Simulation summary

Compound & Symmetry & Functional & Remark & Heat of formation [eV atom⁻¹] \\
\hline
TaZnGa$_{2}$ & P4/mmm & DFT (PBEsol) & - & -0.11 \\
ScHfGa$_{6}$ & P4/mmm & r2SCAN meta-GGA & - & -0.46 \\
Mo6N & P-31m & HSE06 hybrid DFT & - & 0.14 \\
Mg2Pt4Zn2B & I4/mmm & r2SCAN meta-GGA & - & -0.61 \\
Na$_{2}$AgRhCl$_{6}$ & R3 & optB88-vdW & doubtful: it includes the strain energy of another functional's geometry & -1.26 \\
Cu$_{4}$HgO$_{5}$ & I4/m & r2SCAN meta-GGA & - & -0.44 \\
TaGe & Pnma & HSE06 hybrid DFT & doubtful: it includes the strain energy of another functional's geometry & -0.13 \\
Mn$_{3}$Pb & Pm-3m & AM05 & not the ground state; doubtful: it includes the strain energy of another functional's geometry & 0.75 \\
PdZnIn$_{4}$ & P4/mmm & HSE06 hybrid DFT & doubtful: it includes the strain energy of another functional's geometry & -0.27 \\
SrHgIn$_{2}$Ge & I4mm & MS2 & doubtful: it includes the strain energy of another functional's geometry & -0.35 \\
Pt$_{2}$S$_{3}$Te & P3m1 & HSE06+D3(BJ) & doubtful: it relaxed to a cell whose proportions differ from the given one's by over 8% & -0.46 \\
NaNS$_{3}$ & R-3c & DFT (PBEsol) & - & 0.03 \\
MoRu$_{3}$Si$_{4}$ & R3 & SevenNet-l3i5 (machine-learned potential) & - & -0.61 \\
Sr$_{2}$SCl$_{2}$ & P-3m1 & optB88-vdW & doubtful: it relaxed to a cell whose proportions differ from the given one's by over 8% & -2.64 \\
NaRb$_{2}$N & C2 & MACE-MPA-0 (machine-learned potential) & doubtful & 0.41 \\
PbSe$_{2}$ & I4/mcm & RPA@r²SCAN & - & -0.41 \\